DFT results

Calculations on the reaction in water of the HF2⁻ anion with the silicon nitride model compound Si(NH2)(OH)2-N(SiH3)2 to break the Si–N bond (plus 3 explicit H2O, etchant conc. 1 M, proceeding associatively) with r2SCAN-D4/SMD//B3LYP-D4 (remark: this method missed its lab check; probably overstates the barrier, as another protonated group would leave first; ωB97M-V's Si-N barriers are far below those from measured etch rates) yield a Gibbs free energy barrier at 25 °C (largest rise from the reactants or any preceding minimum) of 53.6 kJ/mol and a log10 k (Eyring, per bond, k in s⁻¹, 25 °C, 1 M etchant) of 3.4.

Calculations on the aqueous cleavage of the Si-O bond of Si(OSiH3)(OH)2-OSiH3 (a cluster model of SiO2) by water (helped by acetic acid) (plus 3 explicit H2O, etchant conc. 1 M, proceeding associatively) with r2SCAN-D4/SMD//B3LYP-D4 (remark: this method missed its lab check) yield a Gibbs free energy barrier at 25 °C (largest rise from the reactants or any preceding minimum) of 72.2 kJ/mol and a log10 k (Eyring, per bond, k in s⁻¹, 25 °C, 1 M etchant) of 0.1.